Calculated properties

According to phonons alone in PBEsol, with the spins held in order, at 300 K, Co7Pt (Fm-3m) has an intrinsic (phonon-limited) resistivity ρ at 300 K of 4.04 μΩ·cm and a phonon-limited electron mean free path at 300 K of 42.2 nm.

At the phonons alone in r2SCAN, at 300 K level, V9CN8 (P-6m2) (spin-orbit: if heavy) shows an intrinsic (phonon-limited) resistivity ρ at 300 K of 25.53 μΩ·cm and an electron λ_mfp (300 K, r2SCAN, any SOC correction applied) of 9.8 nm.

At the the Boltzmann equation for a metal (on r2SCAN's electron-phonon coupling, with PBEsol's spin-orbit correction) level, Ta3Ru2 (R-3m) (spin-orbit: if heavy) shows an intrinsic (phonon-limited) resistivity ρ at 300 K of 128.01 μΩ·cm, a lowest principal value of ρe-ph at 300 K from r2SCAN with any correction for spin-orbit interaction of 109.86 μΩ·cm, a ρ_max/ρ_min over directions (r2SCAN, SOC-corrected where applicable) of 1.74, an electron mean free path at 300 K of 2.9 nm, a Drude relaxation time at 300 K (r2SCAN, with any spin-orbit correction) of 4.8 fs and a r2SCAN resistivity of a square wire of width 8 nm at 300 K, including any spin-orbit correction of 136.6 μΩ·cm.

According to the Boltzmann equation for a metal (on r2SCAN's electron-phonon coupling, with PBEsol's spin-orbit correction), Ti2NbHgB4 (P-6m2) (spin-orbit: if heavy) has an intrinsic (phonon-limited) resistivity ρ at 300 K of 17.88 μΩ·cm, a lowest principal value of ρe-ph at 300 K from r2SCAN with any correction for spin-orbit interaction of 13.80 μΩ·cm, a ρ_max/ρ_min over directions (r2SCAN, SOC-corrected where applicable) of 3.16, an electron λ_mfp (300 K, r2SCAN, any SOC correction applied) of 9.4 nm, a Drude relaxation time at 300 K (r2SCAN, with any spin-orbit correction) of 19.3 fs and a r2SCAN resistivity of a square wire of width 8 nm at 300 K, including any spin-orbit correction of 24.2 μΩ·cm.

According to phonons alone in r2SCAN, at 300 K, Co2Be9Al (P-4m2) (spin-orbit: if heavy) has an intrinsic (phonon-limited) resistivity ρ at 300 K of 17.46 μΩ·cm and an electron λ_mfp (300 K, r2SCAN, any SOC correction applied) of 10.1 nm.

At the phonons alone in r2SCAN, at 300 K level, CoCu3Al6 (P-3m1) (spin-orbit: if heavy) shows an intrinsic (phonon-limited) resistivity ρ at 300 K of 8.61 μΩ·cm and an electron λ_mfp (300 K, r2SCAN, any SOC correction applied) of 22.9 nm.

At the the Boltzmann equation for a metal (on r2SCAN's electron-phonon coupling, with PBEsol's spin-orbit correction) level, ZrTaB4 (P6/mmm) (spin-orbit: if heavy) shows an intrinsic (phonon-limited) resistivity ρ at 300 K of 6.59 μΩ·cm, a lowest principal value of ρe-ph at 300 K from r2SCAN with any correction for spin-orbit interaction of 6.18 μΩ·cm, a ρ_max/ρ_min over directions (r2SCAN, SOC-corrected where applicable) of 1.23, an electron λ_mfp (300 K, r2SCAN, any SOC correction applied) of 14.5 nm, a Drude relaxation time at 300 K (r2SCAN, with any spin-orbit correction) of 13.9 fs and a r2SCAN resistivity of a square wire of width 8 nm at 300 K, including any spin-orbit correction of 16.3 μΩ·cm.

At the phonons alone in PBEsol, with the spins held in order, at 300 K level, Cr5PoTe4 (I4/m) shows an intrinsic (phonon-limited) resistivity ρ at 300 K of 24.76 μΩ·cm.